At the LDA level, TiNiGe half-Heusler shows a hole effective mass m_h* harmonically averaged over directions of 0.884 m₀.